Relaxed structures from a DFT study of the reaction O-Ti(NMe2)3* + H2O → O-Ti(NMe2)2(OH)* + HNMe2 (co-reactant's ligand exchange; following O-H* + Ti(NMe2)4 → O-Ti(NMe2)3* + HNMe2; the grafted Ti is bonded to two O and one OH of the surface) on amorphous Ta2O5 with 4.7 OH per nm²

They can include metastable forms and reference structures, such as a clean host or a free molecule. Learned potentials proposed many of the starting structures, and made any amorphous part.

A slab (C6H31N3O67Ta24Ti), relaxed in r2SCAN+rVV10 with the first 49 atoms held:
132
Lattice="11.1278 0 0 -0.443 11.4116 0 0 0 30" pbc="T T F"
H 3.724 9.519 6
H 2.882 7.387 6.176
O 2.842 9.295 6.318
O 2.924 6.495 6.567
H 0.595 9.244 6.573
H 1.854 0.684 7.546
O 0.745 9.534 7.479
H 6.773 5.905 7.679
O 9.882 7.999 7.74
O 7.698 6.181 7.752
O 4.599 10.292 7.785
O 2.536 0.328 8.125
O 4.84 5.154 8.054
Ta 2.679 9.712 8.248
Ta 3.183 6.081 8.387
O 7.596 0.341 8.471
O 9.711 10.951 8.577
H 5.228 4.592 8.747
O 1.61 5.16 8.701
O 10.525 2.332 8.774
O 10.202 5.142 8.752
Ta 9.133 6.652 8.841
O 3.209 7.957 8.753
Ta 5.841 0.005 9.033
O 1.934 2.64 8.963
Ta 10.502 9.309 9.037
O 4.866 1.625 9.154
Ta 9.224 1.087 9.33
Ta 0.372 3.85 9.551
O 7.918 2.576 9.663
O 1.227 9.526 9.707
Ta 3.028 1.444 9.814
O 8.508 8.423 9.819
O 3.427 10.754 9.916
O -0.254 7.551 10.128
O 3.652 5.792 10.381
O 8.093 5.994 10.474
O 5.946 4.169 10.618
O 5.814 10.594 10.649
Ta 7.89 4.029 10.814
O 9.86 3.814 10.904
O 9.649 0.663 11.041
O 5.704 8.032 10.97
O 10.435 9.963 11.014
O 1.763 1.004 11.234
O 3.557 2.826 11.165
O 1.224 3.877 11.188
Ta 7.494 7.897 11.373
O 2.809 8.551 11.393
Ta 4.331 4.623 11.563
Ta 0.796 8.422 11.562
Ta 4.371 9.513 11.569
Ta 0.201 0 12.229
O -0.051 2.037 12.521
O 1.277 6.796 12.476
O 7.708 9.392 12.466
O 3.756 11.131 12.519
O 7.999 3.514 12.59
Ta 1.942 2.713 12.702
O 10.225 8.078 12.717
O 0.999 10.003 12.711
O 5.346 5.582 12.88
Ta 10.034 3.58 12.988
O 2.926 4.574 12.973
O 9.98 5.422 12.958
O 7.694 6.806 12.982
O 4.873 8.955 13.338
O 3.556 2.204 13.629
O 9.659 11.111 13.696
O 1.548 0.877 13.786
O 0.786 3.909 13.842
Ta 3.377 0.313 14.053
Ta 1.742 5.804 14.075
Ta 9.643 6.981 14.068
Ta 8.16 10.14 14.186
O 6.6 11.208 14.176
Ta 6.488 5.955 14.338
O 3.091 7.079 14.412
O 9.419 3.107 14.738
O 0.131 6.625 14.93
O 8.633 8.44 14.913
O 2.794 9.957 14.938
Ta 4.063 8.586 15.044
O 8.315 5.603 15.104
O 6.21 4.283 15.208
O 5.757 7.252 15.385
O 4.668 0.693 15.455
Ta 7.933 3.646 15.787
O 2.257 5.159 15.866
Ta 6.396 0.182 16.008
O 7.244 1.916 16.03
O 5.278 9.66 16.221
O 7.854 10.59 16.179
H 1.73 4.484 16.303
H 7.815 9.839 16.833
H 3.234 6.975 16.926
O 3.677 7.837 16.914
H 4.468 5.435 17.017
H 8.099 6.868 17.166
H 9.386 8.056 17.405
O 8.356 3.992 17.556
Ti 5.598 8.252 17.736
H 3.352 10.27 17.822
O 6.316 0.271 17.946
C 8.492 7.61 17.858
H 5.507 4.424 18.005
C 4.863 5.316 18.023
N 7.493 8.632 18.165
H 8.037 3.357 18.282
N 5.611 6.472 18.476
H 5.59 10.873 18.461
H 4.022 5.092 18.698
H 7.018 1.541 18.787
H 8.811 7.09 18.77
H 8.96 10.04 18.759
C 3.491 10.001 18.867
H 2.698 9.297 19.146
N 4.814 9.416 19.09
C 8.053 9.554 19.144
O 7.416 2.312 19.272
H 7.348 10.336 19.412
H 7.036 5.299 19.494
H 3.376 10.907 19.475
C 6.341 6.13 19.682
H 6.686 2.708 19.756
H 6.922 6.973 20.051
H 8.348 9.016 20.058
H 5.651 5.819 20.481
C 5.024 9.188 20.509
H 6.013 8.776 20.699
H 4.278 8.492 20.915
H 4.939 10.129 21.069

A slab (C6H31N3O67Ta24Ti), relaxed in r2SCAN+rVV10 with the first 49 atoms held:
132
Lattice="11.1278 0 0 -0.443 11.4116 0 0 0 30" pbc="T T F"
H 3.724 9.519 6
H 2.882 7.387 6.176
O 2.842 9.295 6.318
O 2.924 6.495 6.567
H 0.595 9.244 6.573
H 1.854 0.684 7.546
O 0.745 9.534 7.479
H 6.773 5.905 7.679
O 9.882 7.999 7.74
O 7.698 6.181 7.752
O 4.599 10.292 7.785
O 2.536 0.328 8.125
O 4.84 5.154 8.054
Ta 2.679 9.712 8.248
Ta 3.183 6.081 8.387
O 7.596 0.341 8.471
O 9.711 10.951 8.577
H 5.228 4.592 8.747
O 1.61 5.16 8.701
O 10.525 2.332 8.774
O 10.202 5.142 8.752
Ta 9.133 6.652 8.841
O 3.209 7.957 8.753
Ta 5.841 0.005 9.033
O 1.934 2.64 8.963
Ta 10.502 9.309 9.037
O 4.866 1.625 9.154
Ta 9.224 1.087 9.33
Ta 0.372 3.85 9.551
O 7.918 2.576 9.663
O 1.227 9.526 9.707
Ta 3.028 1.444 9.814
O 8.508 8.423 9.819
O 3.427 10.754 9.916
O -0.254 7.551 10.128
O 3.652 5.792 10.381
O 8.093 5.994 10.474
O 5.946 4.169 10.618
O 5.814 10.594 10.649
Ta 7.89 4.029 10.814
O 9.86 3.814 10.904
O 9.649 0.663 11.041
O 5.704 8.032 10.97
O 10.435 9.963 11.014
O 1.763 1.004 11.234
O 3.557 2.826 11.165
O 1.224 3.877 11.188
Ta 7.494 7.897 11.373
O 2.809 8.551 11.393
Ta 4.335 4.612 11.55
Ta 0.808 8.482 11.525
Ta 4.381 9.507 11.603
Ta 0.209 0.016 12.236
O 1.26 6.74 12.329
O -0.033 2.039 12.544
O 7.722 9.381 12.475
O 3.792 11.143 12.549
O 8.014 3.555 12.599
Ta 1.969 2.696 12.722
O 1.01 10.014 12.702
O 5.394 5.532 12.847
O 10.286 8.086 12.76
Ta 10.057 3.601 12.981
O 2.945 4.573 12.98
O 10.031 5.437 12.989
O 7.741 6.811 12.989
O 4.815 8.904 13.331
O 3.578 2.222 13.648
O 9.687 11.122 13.694
O 1.596 0.87 13.79
O 0.821 3.908 13.869
Ta 1.704 5.872 13.883
Ta 3.442 0.314 14.105
Ta 9.649 7.015 14.108
Ta 8.163 10.178 14.185
O 6.713 11.299 14.211
Ta 6.53 5.898 14.303
O 3.036 7.041 14.345
O 9.423 3.101 14.725
O 0.174 6.625 14.934
O 8.66 8.461 14.973
O 2.839 9.961 14.96
O 8.347 5.618 15.138
Ta 4.115 8.555 15.139
O 6.267 4.217 15.186
O 5.657 7.125 15.284
O 4.69 0.731 15.526
Ta 7.969 3.614 15.81
O 2.263 5.228 16.025
O 5.366 9.677 15.992
Ta 6.396 0.155 16.161
O 7.334 1.927 16.18
O 7.962 10.68 16.211
H 2.634 6.047 16.425
H 1.488 4.986 16.542
H 8.211 10.001 16.843
O 3.415 7.777 16.852
H 5.019 5.73 17.134
H 6.84 7.853 17.318
O 8.472 4.121 17.581
O 6.178 0.049 17.962
H 4.325 4.396 18.069
C 4.938 5.307 18.133
H 2.885 10.511 18.081
H 8.368 3.48 18.29
H 4.457 10.816 18.31
C 6.974 7.963 18.395
H 5.944 4.994 18.45
H 5.956 9.723 18.523
Ti 3.847 8.056 18.566
H 7.946 8.432 18.596
O 3.655 10.208 18.573
H 1.678 6.26 18.907
H 6.968 6.978 18.859
N 5.885 8.784 18.949
N 4.354 6.262 19.057
H 0.369 7.436 19.136
C 1.307 7.051 19.561
N 2.298 8.098 19.702
H 0.937 9.587 20.337
H 3.727 4.758 20.391
C 4.28 5.71 20.39
C 6.024 8.962 20.402
H 1.067 6.597 20.534
C 1.876 9.102 20.65
H 6.993 9.404 20.654
H 5.28 5.489 20.797
H 5.239 9.627 20.765
H 2.629 9.88 20.76
H 5.939 7.994 20.898
H 3.776 6.402 21.067
H 1.69 8.654 21.638

A slab (C6H31N3O67Ta24Ti), relaxed in r2SCAN+rVV10 with the first 49 atoms held:
132
Lattice="11.1278 0 0 -0.443 11.4116 0 0 0 30" pbc="T T F"
H 3.724 9.519 6
H 2.882 7.387 6.176
O 2.842 9.295 6.318
O 2.924 6.495 6.567
H 0.595 9.244 6.573
H 1.854 0.684 7.546
O 0.745 9.534 7.479
H 6.773 5.905 7.679
O 9.882 7.999 7.74
O 7.698 6.181 7.752
O 4.599 10.292 7.785
O 2.536 0.328 8.125
O 4.84 5.154 8.054
Ta 2.679 9.712 8.248
Ta 3.183 6.081 8.387
O 7.596 0.341 8.471
O 9.711 10.951 8.577
H 5.228 4.592 8.747
O 1.61 5.16 8.701
O 10.525 2.332 8.774
O 10.202 5.142 8.752
Ta 9.133 6.652 8.841
O 3.209 7.957 8.753
Ta 5.841 0.005 9.033
O 1.934 2.64 8.963
Ta 10.502 9.309 9.037
O 4.866 1.625 9.154
Ta 9.224 1.087 9.33
Ta 0.372 3.85 9.551
O 7.918 2.576 9.663
O 1.227 9.526 9.707
Ta 3.028 1.444 9.814
O 8.508 8.423 9.819
O 3.427 10.754 9.916
O -0.254 7.551 10.128
O 3.652 5.792 10.381
O 8.093 5.994 10.474
O 5.946 4.169 10.618
O 5.814 10.594 10.649
Ta 7.89 4.029 10.814
O 9.86 3.814 10.904
O 9.649 0.663 11.041
O 5.704 8.032 10.97
O 10.435 9.963 11.014
O 1.763 1.004 11.234
O 3.557 2.826 11.165
O 1.224 3.877 11.188
Ta 7.494 7.897 11.373
O 2.809 8.551 11.393
Ta 4.335 4.607 11.548
Ta 0.814 8.478 11.522
Ta 4.386 9.503 11.615
Ta 0.218 0.021 12.22
O 1.251 6.731 12.32
O -0.054 2.045 12.537
O 7.711 9.393 12.484
O 3.745 11.172 12.504
O 8.005 3.55 12.597
Ta 1.948 2.708 12.726
O 10.283 8.087 12.748
O 1.023 10.021 12.698
O 5.405 5.495 12.867
Ta 10.041 3.6 12.991
O 2.943 4.578 12.982
O 10.016 5.437 12.973
O 7.735 6.817 12.986
O 4.826 8.977 13.338
O 3.533 2.218 13.662
O 9.715 11.095 13.704
O 1.555 0.87 13.774
O 0.808 3.921 13.869
Ta 1.728 5.888 13.881
Ta 3.391 0.285 14.062
Ta 9.662 7.004 14.098
Ta 8.197 10.167 14.177
O 6.773 11.399 14.202
Ta 6.541 5.899 14.313
O 3.052 7.1 14.273
O 9.393 3.092 14.729
O 0.186 6.631 14.916
O 8.687 8.473 14.957
O 2.85 10 15.027
O 8.36 5.622 15.122
O 6.278 4.235 15.241
O 5.686 7.179 15.245
Ta 4.113 8.52 15.204
O 4.738 0.758 15.401
Ta 7.974 3.617 15.857
Ta 6.402 0.15 16.002
O 2.322 5.304 15.99
O 5.368 9.751 16.02
O 7.949 10.649 16.196
O 7.339 1.934 16.277
H 2.708 6.105 16.425
H 1.623 4.981 16.568
O 3.447 7.788 16.802
H 8.094 9.925 16.814
H 2.798 10.292 17.109
H 4.806 5.762 17.157
O 8.545 4.191 17.573
O 6.087 0.155 17.948
O 3.066 10.213 18.039
H 4.286 4.341 18.079
H 3.929 10.669 18.105
C 4.684 5.364 18.163
H -0.129 6.906 18.342
H 8.573 3.64 18.358
H 6.351 0.896 18.498
H 5.689 5.28 18.612
Ti 3.275 8.053 18.701
H 1.242 5.944 18.946
H -0.19 9.314 18.935
N 3.828 6.214 18.955
C 0.619 6.817 19.145
N 1.439 8.009 19.24
H 6.105 7.649 19.258
H 6.523 9.354 19.504
C 0.644 9.153 19.635
H 1.242 10.062 19.649
C 5.93 8.515 19.9
N 4.522 8.842 19.943
H 0.068 6.638 20.081
C 3.743 5.744 20.323
H 3.36 4.714 20.364
H 4.781 10.879 20.464
H 0.207 9.005 20.634
H 4.729 5.748 20.815
C 4.255 9.97 20.8
H 3.187 10.194 20.832
H 3.074 6.375 20.912
H 6.321 8.282 20.903
H 4.583 9.769 21.831

A slab (C6H31N3O67Ta24Ti), relaxed in r2SCAN+rVV10 with the first 49 atoms held:
132
Lattice="11.1278 0 0 -0.443 11.4116 0 0 0 30" pbc="T T F"
H 3.724 9.519 6
H 2.882 7.387 6.176
O 2.842 9.295 6.318
O 2.924 6.495 6.567
H 0.595 9.244 6.573
H 1.854 0.684 7.546
O 0.745 9.534 7.479
H 6.773 5.905 7.679
O 9.882 7.999 7.74
O 7.698 6.181 7.752
O 4.599 10.292 7.785
O 2.536 0.328 8.125
O 4.84 5.154 8.054
Ta 2.679 9.712 8.248
Ta 3.183 6.081 8.387
O 7.596 0.341 8.471
O 9.711 10.951 8.577
H 5.228 4.592 8.747
O 1.61 5.16 8.701
O 10.525 2.332 8.774
O 10.202 5.142 8.752
Ta 9.133 6.652 8.841
O 3.209 7.957 8.753
Ta 5.841 0.005 9.033
O 1.934 2.64 8.963
Ta 10.502 9.309 9.037
O 4.866 1.625 9.154
Ta 9.224 1.087 9.33
Ta 0.372 3.85 9.551
O 7.918 2.576 9.663
O 1.227 9.526 9.707
Ta 3.028 1.444 9.814
O 8.508 8.423 9.819
O 3.427 10.754 9.916
O -0.254 7.551 10.128
O 3.652 5.792 10.381
O 8.093 5.994 10.474
O 5.946 4.169 10.618
O 5.814 10.594 10.649
Ta 7.89 4.029 10.814
O 9.86 3.814 10.904
O 9.649 0.663 11.041
O 5.704 8.032 10.97
O 10.435 9.963 11.014
O 1.763 1.004 11.234
O 3.557 2.826 11.165
O 1.224 3.877 11.188
Ta 7.494 7.897 11.373
O 2.809 8.551 11.393
Ta 4.331 4.623 11.562
Ta 0.797 8.42 11.562
Ta 4.37 9.514 11.568
Ta -0.24 11.409 12.228
O -0.05 2.035 12.522
O 1.28 6.795 12.474
O 7.709 9.39 12.469
O 3.757 11.134 12.519
O 7.999 3.515 12.591
Ta 1.943 2.714 12.7
O 10.228 8.078 12.72
O 1 10.002 12.711
O 5.345 5.584 12.878
Ta 10.034 3.579 12.988
O 2.925 4.578 12.969
O 9.981 5.421 12.959
O 7.697 6.804 12.981
O 4.868 8.957 13.339
O 3.557 2.21 13.63
O 9.662 11.11 13.698
O 1.554 0.876 13.787
O 0.787 3.907 13.842
Ta 3.384 0.319 14.055
Ta 1.743 5.803 14.077
Ta 9.645 6.979 14.069
Ta 8.164 10.138 14.19
O 6.601 11.203 14.178
Ta 6.488 5.955 14.334
O 3.075 7.093 14.43
O 9.419 3.11 14.739
O 0.132 6.621 14.934
O 8.635 8.438 14.915
O 2.801 9.967 14.945
Ta 4.067 8.591 15.048
O 8.316 5.606 15.107
O 6.208 4.285 15.208
O 5.752 7.256 15.369
O 4.675 0.7 15.458
Ta 7.933 3.651 15.787
O 2.274 5.136 15.852
Ta 6.402 0.185 16.007
O 7.261 1.914 16.024
O 5.28 9.667 16.232
O 7.863 10.591 16.182
H 1.796 4.41 16.261
H 7.811 9.837 16.837
O 3.686 7.853 16.928
H 4.494 5.45 17.015
H 3.25 6.988 16.951
H 8.091 6.895 17.159
H 9.391 8.066 17.417
O 8.352 3.992 17.558
Ti 5.587 8.278 17.762
H 3.356 10.284 17.838
O 6.343 0.282 17.946
C 8.488 7.625 17.86
C 4.861 5.34 18.032
H 5.498 4.445 18.051
N 7.496 8.655 18.168
H 8.178 3.28 18.263
N 5.605 6.499 18.489
H 5.6 10.897 18.47
H 4.002 5.133 18.688
H 7.266 1.423 18.757
H 8.793 7.092 18.77
H 8.965 10.058 18.768
C 3.498 10.037 18.888
N 4.816 9.444 19.117
O 7.849 2.086 19.215
H 2.7 9.345 19.185
C 8.06 9.565 19.154
H 8.658 1.606 19.412
H 7.348 10.338 19.436
H 6.995 5.309 19.534
H 3.395 10.957 19.476
C 6.325 6.161 19.704
H 6.921 7 20.059
H 8.361 9.02 20.061
H 5.626 5.877 20.504
C 5.028 9.234 20.539
H 6.007 8.8 20.731
H 4.268 8.563 20.959
H 4.967 10.186 21.083

A slab (C4H24N2O67Ta24Ti), relaxed in r2SCAN+rVV10 with the first 49 atoms held:
122
Lattice="11.1278 0 0 -0.443 11.4116 0 0 0 30" pbc="T T F"
H 3.724 9.519 6
H 2.882 7.387 6.176
O 2.842 9.295 6.318
O 2.924 6.495 6.567
H 0.595 9.244 6.573
H 1.854 0.684 7.546
O 0.745 9.534 7.479
H 6.773 5.905 7.679
O 9.882 7.999 7.74
O 7.698 6.181 7.752
O 4.599 10.292 7.785
O 2.536 0.328 8.125
O 4.84 5.154 8.054
Ta 2.679 9.712 8.248
Ta 3.183 6.081 8.387
O 7.596 0.341 8.471
O 9.711 10.951 8.577
H 5.228 4.592 8.747
O 1.61 5.16 8.701
O 10.525 2.332 8.774
O 10.202 5.142 8.752
Ta 9.133 6.652 8.841
O 3.209 7.957 8.753
Ta 5.841 0.005 9.033
O 1.934 2.64 8.963
Ta 10.502 9.309 9.037
O 4.866 1.625 9.154
Ta 9.224 1.087 9.33
Ta 0.372 3.85 9.551
O 7.918 2.576 9.663
O 1.227 9.526 9.707
Ta 3.028 1.444 9.814
O 8.508 8.423 9.819
O 3.427 10.754 9.916
O -0.254 7.551 10.128
O 3.652 5.792 10.381
O 8.093 5.994 10.474
O 5.946 4.169 10.618
O 5.814 10.594 10.649
Ta 7.89 4.029 10.814
O 9.86 3.814 10.904
O 9.649 0.663 11.041
O 5.704 8.032 10.97
O 10.435 9.963 11.014
O 1.763 1.004 11.234
O 3.557 2.826 11.165
O 1.224 3.877 11.188
Ta 7.494 7.897 11.373
O 2.809 8.551 11.393
Ta 4.332 4.62 11.557
Ta 0.791 8.427 11.565
Ta 4.366 9.519 11.559
Ta 0.199 0.007 12.226
O -0.058 2.044 12.528
O 1.28 6.8 12.481
O 7.72 9.388 12.475
O 3.753 11.125 12.525
O 7.99 3.519 12.6
Ta 1.936 2.72 12.699
O 10.225 8.082 12.734
O 0.998 10.008 12.706
O 5.35 5.583 12.859
Ta 10.008 3.563 13.04
O 2.932 4.574 12.973
O 9.991 5.411 12.956
O 7.703 6.81 12.969
O 4.868 8.962 13.339
O 3.554 2.199 13.627
O 9.656 11.115 13.69
O 1.541 0.878 13.787
O 0.803 3.91 13.853
Ta 3.37 0.318 14.057
Ta 1.737 5.793 14.065
Ta 9.646 6.952 14.065
Ta 8.172 10.129 14.191
O 6.599 11.151 14.197
Ta 6.479 5.952 14.327
O 3.088 7.083 14.402
O 9.454 3.14 14.787
O 0.13 6.597 14.934
O 2.759 9.942 14.93
O 8.654 8.433 14.968
Ta 4.039 8.596 15.012
O 8.298 5.635 15.081
O 6.148 4.371 15.292
O 5.763 7.282 15.352
O 4.637 0.664 15.478
Ta 7.897 3.664 15.836
O 7.176 1.889 15.943
O 2.299 5.193 15.872
Ta 6.384 0.187 16.023
O 7.902 10.669 16.179
H 1.76 4.531 16.315
O 5.242 9.634 16.252
H 7.994 8.026 16.625
H 3.338 6.839 16.815
O 3.756 7.714 16.914
H 8.02 10.018 16.889
H 4.395 5.022 17.087
O 7.481 8.212 17.438
O 8.183 4.043 17.514
Ti 5.668 8.125 17.518
H 6.625 5.631 17.582
O 6.385 0.255 17.959
C 4.748 5.103 18.113
N 5.9 6.019 18.191
H 6.921 0.933 18.381
H 5.035 4.106 18.459
H 3.945 5.482 18.747
H 3.243 9.097 18.816
N 5.306 8.917 19.167
C 6.5 5.971 19.542
C 3.994 9.423 19.532
H 4.017 10.519 19.549
H 7.377 6.614 19.57
H 6.807 4.949 19.774
H 7.312 9.015 19.781
C 6.323 9.316 20.12
H 6.312 10.405 20.24
H 5.768 6.319 20.269
H 3.712 9.068 20.531
H 6.13 8.862 21.101

A slab (C4H24N2O67Ta24Ti), relaxed in r2SCAN+rVV10 with the first 49 atoms held:
122
Lattice="11.1278 0 0 -0.443 11.4116 0 0 0 30" pbc="T T F"
H 3.724 9.519 6
H 2.882 7.387 6.176
O 2.842 9.295 6.318
O 2.924 6.495 6.567
H 0.595 9.244 6.573
H 1.854 0.684 7.546
O 0.745 9.534 7.479
H 6.773 5.905 7.679
O 9.882 7.999 7.74
O 7.698 6.181 7.752
O 4.599 10.292 7.785
O 2.536 0.328 8.125
O 4.84 5.154 8.054
Ta 2.679 9.712 8.248
Ta 3.183 6.081 8.387
O 7.596 0.341 8.471
O 9.711 10.951 8.577
H 5.228 4.592 8.747
O 1.61 5.16 8.701
O 10.525 2.332 8.774
O 10.202 5.142 8.752
Ta 9.133 6.652 8.841
O 3.209 7.957 8.753
Ta 5.841 0.005 9.033
O 1.934 2.64 8.963
Ta 10.502 9.309 9.037
O 4.866 1.625 9.154
Ta 9.224 1.087 9.33
Ta 0.372 3.85 9.551
O 7.918 2.576 9.663
O 1.227 9.526 9.707
Ta 3.028 1.444 9.814
O 8.508 8.423 9.819
O 3.427 10.754 9.916
O -0.254 7.551 10.128
O 3.652 5.792 10.381
O 8.093 5.994 10.474
O 5.946 4.169 10.618
O 5.814 10.594 10.649
Ta 7.89 4.029 10.814
O 9.86 3.814 10.904
O 9.649 0.663 11.041
O 5.704 8.032 10.97
O 10.435 9.963 11.014
O 1.763 1.004 11.234
O 3.557 2.826 11.165
O 1.224 3.877 11.188
Ta 7.494 7.897 11.373
O 2.809 8.551 11.393
Ta 4.328 4.62 11.561
Ta 0.796 8.416 11.566
Ta 4.367 9.519 11.565
Ta -0.231 11.401 12.23
O -0.041 2.026 12.53
O 1.28 6.797 12.478
O 7.712 9.378 12.484
O 3.78 11.142 12.53
O 8 3.515 12.587
Ta 1.948 2.714 12.704
O 10.218 8.078 12.724
O 0.992 9.99 12.717
O 5.35 5.563 12.883
Ta 10.042 3.575 12.972
O 2.919 4.59 12.966
O 9.975 5.417 12.967
O 7.695 6.799 12.988
O 4.861 8.946 13.334
O 3.581 2.244 13.634
O 9.667 11.117 13.693
O 1.595 0.884 13.786
O 0.78 3.904 13.834
Ta 3.441 0.362 14.074
Ta 1.752 5.81 14.09
Ta 9.647 6.977 14.075
Ta 8.169 10.15 14.2
O 6.637 11.213 14.21
Ta 6.499 5.929 14.332
O 3.058 7.096 14.489
O 9.4 3.092 14.721
O 0.133 6.62 14.935
O 2.809 9.993 14.939
O 8.647 8.433 14.956
Ta 4.07 8.626 15.042
O 8.322 5.615 15.136
O 6.245 4.242 15.195
O 5.729 7.21 15.361
O 4.72 0.719 15.48
Ta 7.961 3.638 15.801
O 2.238 5.081 15.848
Ta 6.431 0.176 16.097
O 7.297 1.929 16.123
H 1.746 4.351 16.233
O 5.323 9.632 16.177
O 7.925 10.647 16.196
H 8.04 7.989 16.739
H 7.97 9.917 16.857
H 4.295 5.285 17.045
H 3.294 7.023 16.996
O 3.751 7.876 16.966
O 7.532 8.329 17.495
O 8.496 4.071 17.561
Ti 5.699 8.076 17.616
O 6.308 0.121 17.962
H 5.362 4.253 17.987
C 4.777 5.183 18.016
H 8.509 3.432 18.279
N 5.627 6.309 18.329
H 5.695 10.651 18.455
H 3.995 5.044 18.778
H 3.379 9.284 18.975
N 5.473 9.229 19.188
H 7.006 5.11 19.364
C 6.454 6.049 19.492
H 7.189 6.841 19.638
H 7.489 9.29 19.771
C 4.134 9.364 19.756
C 6.499 9.401 20.21
H 4.026 10.341 20.242
H 5.846 5.962 20.404
H 3.941 8.589 20.508
H 6.425 10.402 20.653
H 6.387 8.67 21.021

A slab (C4H24N2O67Ta24Ti), relaxed in r2SCAN+rVV10 with the first 49 atoms held:
122
Lattice="11.1278 0 0 -0.443 11.4116 0 0 0 30" pbc="T T F"
H 3.724 9.519 6
H 2.882 7.387 6.176
O 2.842 9.295 6.318
O 2.924 6.495 6.567
H 0.595 9.244 6.573
H 1.854 0.684 7.546
O 0.745 9.534 7.479
H 6.773 5.905 7.679
O 9.882 7.999 7.74
O 7.698 6.181 7.752
O 4.599 10.292 7.785
O 2.536 0.328 8.125
O 4.84 5.154 8.054
Ta 2.679 9.712 8.248
Ta 3.183 6.081 8.387
O 7.596 0.341 8.471
O 9.711 10.951 8.577
H 5.228 4.592 8.747
O 1.61 5.16 8.701
O 10.525 2.332 8.774
O 10.202 5.142 8.752
Ta 9.133 6.652 8.841
O 3.209 7.957 8.753
Ta 5.841 0.005 9.033
O 1.934 2.64 8.963
Ta 10.502 9.309 9.037
O 4.866 1.625 9.154
Ta 9.224 1.087 9.33
Ta 0.372 3.85 9.551
O 7.918 2.576 9.663
O 1.227 9.526 9.707
Ta 3.028 1.444 9.814
O 8.508 8.423 9.819
O 3.427 10.754 9.916
O -0.254 7.551 10.128
O 3.652 5.792 10.381
O 8.093 5.994 10.474
O 5.946 4.169 10.618
O 5.814 10.594 10.649
Ta 7.89 4.029 10.814
O 9.86 3.814 10.904
O 9.649 0.663 11.041
O 5.704 8.032 10.97
O 10.435 9.963 11.014
O 1.763 1.004 11.234
O 3.557 2.826 11.165
O 1.224 3.877 11.188
Ta 7.494 7.897 11.373
O 2.809 8.551 11.393
Ta 4.332 4.621 11.559
Ta 0.794 8.431 11.56
Ta 4.369 9.528 11.566
Ta -0.238 11.404 12.241
O 1.248 6.778 12.441
O -0.026 2.031 12.53
O 7.738 9.373 12.473
O 3.796 11.143 12.541
O 8.005 3.526 12.59
Ta 1.961 2.71 12.702
O 0.987 9.994 12.716
O 10.222 8.089 12.755
O 5.36 5.555 12.878
Ta 10.056 3.582 12.965
O 2.923 4.584 12.96
O 9.984 5.424 12.965
O 7.691 6.798 12.992
O 4.9 8.957 13.327
O 3.608 2.254 13.628
O 9.66 11.127 13.694
O 1.617 0.897 13.792
O 0.801 3.91 13.849
Ta 1.736 5.819 14.039
Ta 3.471 0.388 14.093
Ta 9.636 6.973 14.086
Ta 8.157 10.142 14.199
O 6.642 11.151 14.229
Ta 6.502 5.904 14.337
O 3.065 7.128 14.295
O 9.423 3.059 14.693
O 0.133 6.606 14.933
O 2.761 9.983 14.904
O 8.616 8.409 14.997
Ta 4.014 8.627 14.98
O 8.318 5.585 15.118
O 6.231 4.226 15.188
O 5.704 7.168 15.39
O 4.669 0.687 15.554
Ta 7.948 3.556 15.752
O 2.372 5.275 15.85
O 7.276 1.877 16.027
Ta 6.385 0.105 16.226
O 5.238 9.57 16.219
O 7.918 10.647 16.225
H 1.896 4.593 16.333
H 3.229 6.812 16.644
H 7.906 8.015 16.597
O 3.631 7.695 16.808
H 8.176 10.069 16.951
Ti 5.574 7.849 17.446
O 7.37 7.993 17.421
O 8.521 3.942 17.515
O 6.337 0.179 17.997
H 8.435 3.284 18.211
H 3.262 9.763 18.419
N 5.322 6.318 18.548
H 3.996 4.689 18.63
H 3.212 6.28 18.628
H 5.548 10.143 18.679
H 7.389 5.998 18.815
H 6.376 4.55 18.959
C 4.073 5.724 18.988
N 5.194 9.226 19.045
C 6.436 5.623 19.177
C 3.766 9.444 19.329
H 3.31 8.518 19.68
H 6.987 8.726 20.02
H 4.03 5.694 20.086
H 3.651 10.216 20.095
H 6.391 5.734 20.27
C 5.943 8.916 20.269
H 5.525 8.026 20.74
H 5.889 9.753 20.972
